Calculated properties

## orthorhombic ordered NbAs₀.₅P₀.₅(010) surface [Imm2], 5.2 Å thick
PET-OMat-S (machine-learned potential) results
E_surf: 2.36 J m-2